Calculated properties

* TiCoNiGa [#216], substitutional molybdenum on the titanium site, 1-in-8 replacement: PBEsol average DOS within approximately ±0.4 eV of the Fermi level 0.891 states/eV per atom, spin polarization near E_F -5.90 %, M_tot per cell 3.934 μ_B, largest local spin magnetic moment μ_spin 0.638 μ_B
* Pd2AuZn [P4/mmm], neutral Pd-on-Zn antisite, 32-atom cell: r2SCAN mean outward relaxation of the nearest neighbours around the defect 0.084 Å, largest atomic shift in the host crystal 0.085 Å
* ZrSeTe, 2D sheet: BEEF-vdW E_vac − E_CBM 5.06 eV
* bcc molybdenum: PBEsol average DOS within approximately ±0.4 eV of the Fermi level 0.664 states/eV per atom
* La3HfBi5 [#193], substitutional niobium on the hafnium site, 1-in-4 replacement: r²SCAN+SOC (remark: doubtful: it includes the strain energy of another functional's geometry) substitution energy E_sub 1.08 eV
* CoPt2 (110) [#139], film thickness 3.8 Å: PBEsol work function 5.54 eV
* ZrNbCN [#156]: PBEsol formation enthalpy -1.18 eV per atom
* Cs2OsCl4Br2 [#139], neutral chlorine-on-bromine antisite defect, 36 atoms per supercell: r2SCAN (remark: doubtful: the cells may differ in a second way, such as a distortion that only some of them made, so their differences needn't come from the stated change) average DOS within approximately ±0.4 eV of the Fermi level 0.334 states/eV per atom, spin polarization near E_F -97.99 %
* HfTa3C4 [#65], neutral vacancy on the carbon sublattice (next to 1 Hf and 5 Ta), 32-atom simulation cell, with respect to the elemental phases: r²SCAN+D3(BJ)-ATM defect formation energy 0.89 eV
* Sr2CoO2Cl2 [#139], substitutional aluminum on the cobalt site, 1-in-5 replacement: HSE06 (remark: doubtful: the run may have ended in a false, metastable or unconverged electronic or spin state) average DOS within approximately ±0.4 eV of the Fermi level 0.060 states/eV per atom
* Pt3Ag [#187], substitutional magnesium on the silver site, 1-in-9 replacement: PBEsol average DOS within approximately ±0.4 eV of the Fermi level 1.085 states/eV per atom
* Zr2TaS6 [#12], 2D sheet, 1L: HSE06+D3(BJ) average DOS within approximately ±0.2 eV of the Fermi level 0.256 states/eV per atom
* Ni4AgIn [F-43m], neutral Ag vacancy, 24-atom cell, from the pure elements: r2SCAN (remark: not the ground state; doubtful) defect formation energy 0.98 eV
* YSc6GaN8 [Pmm2], neutral Sc vacancy (site 3 of 6), 32-atom cell: r2SCAN (remark: doubtful: the moment doesn't fit the electron count, so bands are partly filled on this k-mesh) M_tot per cell 2.672 μ_B, largest local spin magnetic moment μ_spin 0.418 μ_B
* orthorhombic ruthenium diboride (110), film thickness 9.7 Å: BLYP (remark: doubtful: it includes the strain energy of another functional's geometry) E_surf 1.55 J m-2
* Y2ZnGa3 [#156], neutral vacancy on the gallium sublattice (site 1 of 3), 24 atoms per supercell: HSE06 average DOS within approximately ±0.4 eV of the Fermi level 0.387 states/eV per atom